Computed values

Formula, Case, Functional, Remark, Result
amorphous InGaZnO4, "O atom (bonded to 2 Ga and 1 Zn; 3.43 Å from the defect) at interstitial H (charge +1; as a hydroxyl; nearest metals Ga at 2.5 Å, Zn at 2.5 Å, Zn at 2.7 Å, Ga at 2.7 Å and Ga at 2.8 Å)", r²SCAN, "not checked against measurements; a learned potential made the glass; includes a lasting rearrangement of the glass; without the cell's charged background, about 0.2 eV higher per unit of positive charge; with the core hole its sign may differ", "initial-state ΔBE(O 1s) vs. the O mean in the defect-free film 0.41 eV; O 1s BE shift (initial state only, same atom, defective minus pristine) 0.04 eV"
a-InGaZnO (In:Ga:Zn = 4:2:3), "O atom (bonded to 2 In and 2 Zn; 3.67 Å from the defect) at an O vacancy (charge 0; the missing O was bonded to 3 In and 1 Zn; nearest metals In at 1.8 Å, Zn at 1.8 Å, In at 2.5 Å, In at 3.1 Å and Zn at 3.6 Å)", r²SCAN, not checked against measurements; a learned potential made the glass; with the core hole its sign may differ, "initial-state ΔBE(O 1s) vs. the O mean in the defect-free film 0.11 eV; O 1s BE shift (initial state only, same atom, defective minus pristine) -0.04 eV"
non-crystalline In-Ga oxide of metal composition In:Ga = 1:2, "O atom (bonded to 3 Ga; 3.78 Å from the defect) at interstitial H (charge +1; as a hydroxyl; nearest metals Ga at 2.4 Å, Ga at 2.4 Å, Ga at 2.7 Å, Ga at 2.8 Å and Ga at 3.0 Å)", r²SCAN, "not checked against measurements; a learned potential made the glass; includes a lasting rearrangement of the glass; without the cell's charged background, about 0.2 eV higher per unit of positive charge; with the core hole its sign may differ", "initial-state ΔBE(O 1s) vs. the O mean in the defect-free film 0.00 eV; O 1s BE shift (initial state only, same atom, defective minus pristine) -0.02 eV"
amorphous In2O3, "O atom (bonded to 4 In; 2.91 Å from the defect) at an O vacancy (charge 0; the missing O was bonded to 3 In; nearest metals In at 1.5 Å, In at 2.0 Å, In at 2.3 Å, In at 3.4 Å and In at 3.6 Å)", r²SCAN, not checked against measurements; a learned potential made the glass; it may ionize in a larger cell; with the core hole its sign may differ, "initial-state ΔBE(O 1s) vs. the O mean in the defect-free film 0.10 eV; O 1s BE shift (initial state only, same atom, defective minus pristine) 0.02 eV"
amorphous In-Ga-Zn oxide (In:Ga:Zn = 1:1:4), "O atom (neighbours Ga at 1.82 Å (which has 4 O), Zn at 1.98 Å (4 O), Zn at 2.04 Å (4 O), Zn at 2.13 Å (5 O)), defect-free, quenched sample 3", r²SCAN, not checked against measurements; a learned potential made the glass, initial-state ΔBE(O 1s) vs. the O mean in the defect-free film 0.20 eV
non-crystalline In-Ga oxide of metal composition In:Ga = 1:1, "O atom (bonded to 2 In and 1 Ga; 3.33 Å from the defect) at an O vacancy (charge 0; the missing O was bonded to 2 In and 1 Ga; nearest metals Ga at 1.7 Å, In at 1.9 Å, In at 2.0 Å, Ga at 3.7 Å and In at 3.7 Å)", r²SCAN, not checked against measurements; a learned potential made the glass; the structure isn't a minimum in HSE06; with the core hole its sign may differ, "initial-state ΔBE(O 1s) vs. the O mean in the defect-free film 0.18 eV; O 1s BE shift (initial state only, same atom, defective minus pristine) 0.07 eV"
non-crystalline In-Zn oxide of metal composition In:Zn = 1:3, "O atom (bonded to 2 In and 1 Zn; 3.19 Å from the defect) at interstitial H (charge +1; as a hydroxyl; nearest metals Zn at 2.4 Å, Zn at 2.5 Å, Zn at 2.6 Å, In at 2.7 Å and Zn at 2.8 Å)", r²SCAN, "not checked against measurements; a learned potential made the glass; includes a lasting rearrangement of the glass; without the cell's charged background, about 0.2 eV higher per unit of positive charge; with the core hole its sign may differ", "initial-state ΔBE(O 1s) vs. the O mean in the defect-free film -0.21 eV; O 1s BE shift (initial state only, same atom, defective minus pristine) 0.25 eV"
a-InGaZnO (In:Ga:Zn = 4:1:1), "O atom (bonded to 1 In, 1 Ga and 1 Zn; 3.89 Å from the defect) at interstitial H (charge +1; as a hydroxyl; nearest metals Zn at 2.5 Å, In at 2.6 Å, Ga at 2.6 Å, In at 2.7 Å and In at 3.0 Å)", r²SCAN, "not checked against measurements; a learned potential made the glass; without the cell's charged background, about 0.2 eV higher per unit of positive charge; with the core hole its sign may differ", "initial-state ΔBE(O 1s) vs. the O mean in the defect-free film 0.12 eV; O 1s BE shift (initial state only, same atom, defective minus pristine) 0.14 eV"
a-InGaZnO (In:Ga:Zn = 3:2:1), "O atom (bonded to 2 In and 1 Ga; to 2 In, 1 Ga and 1 Zn without the defect; 2.56 Å from the defect) at interstitial H (charge -1; as H on metal; nearest metals Ga at 1.8 Å, In at 2.0 Å, Zn at 2.4 Å, In at 2.5 Å and Ga at 2.8 Å)", r²SCAN, "not checked against measurements; a learned potential made the glass; usually not the lowest form at this charge; includes a lasting rearrangement of the glass; without the cell's charged background, about 0.2 eV higher per unit of positive charge; with the core hole its sign may differ", "initial-state ΔBE(O 1s) vs. the O mean in the defect-free film -0.27 eV; O 1s BE shift (initial state only, same atom, defective minus pristine) 0.11 eV"
non-crystalline In-Ga oxide of metal composition In:Ga = 3:1, "O atom (bonded to 3 In and 1 Ga; 3.87 Å from the defect) at interstitial H (charge +1; as a hydroxyl; nearest metals In at 2.6 Å, In at 2.7 Å, In at 2.8 Å, Ga at 2.9 Å and In at 3.5 Å)", r²SCAN, "not checked against measurements; a learned potential made the glass; without the cell's charged background, about 0.2 eV higher per unit of positive charge; with the core hole its sign may differ", "initial-state ΔBE(O 1s) vs. the O mean in the defect-free film 0.59 eV; O 1s BE shift (initial state only, same atom, defective minus pristine) 0.05 eV"
a-InGaZnO (In:Ga:Zn = 1:1:2), "O atom (neighbours Ga at 1.92 Å (which has 4 O), Zn at 1.99 Å (4 O), Zn at 2.06 Å (4 O), In at 2.28 Å (6 O); 2.36 Å from the defect) at an O vacancy holding one H (charge +1; as H on metal; the missing O was bonded to 2 Ga and 1 Zn; nearest metals Ga at 1.7 Å, Ga at 1.9 Å, Zn at 2.0 Å, In at 3.2 Å and Zn at 3.4 Å)", r²SCAN, "not checked against measurements; a learned potential made the glass; without the cell's charged background, about 0.2 eV higher per unit of positive charge; with the core hole its sign may differ", "initial-state ΔBE(O 1s) vs. the O mean in the defect-free film 0.57 eV; O 1s BE shift (initial state only, same atom, defective minus pristine) 0.87 eV"